monoclinic ZrO2 in P21/c, La on Zr's site next to N on O's site, charge +1, spin 1/2, on the O site with 3 Zr at a mean 2.09 Å, about C1 symmetry, nucleus: O with 3 Zr at 2.08 to 2.17 Å, 2.62 Å from the atom with the most spin | HSE06 hybrid DFT | atomic p spin population ρp (PAW sphere) 0.023 electrons
theta-Al2O3, (Hf_{Al} + Va_{Al}) complex, most stable geometry for each charge state | HSE06 hybrid DFT (remark: the spin is unsure; the supercell may bias an open shell's anisotropy; its two charges lie on unlike sites or axes; not checked against measurements) | Fermi level above EV at which the stable charge state changes between 0 and -1, for a hydrostatic volume change of -1.5% 1.312 eV | Fermi level above EV at which the stable charge state changes between 0 and -1, for a hydrostatic volume change of +1.5% 1.273 eV | Fermi level above EV at which the stable charge state changes between 0 and -1, with -2% biaxial strain in the (001) plane 1.011 eV | Fermi level above EV at which the stable charge state changes between 0 and -1, with +2% biaxial strain in the (001) plane 1.631 eV | ε(0/-1) − E_VBM under [100] uniaxial stress at -1% strain 1.184 eV | ε(0/-1) − E_VBM under [100] uniaxial stress at +1% strain 1.404 eV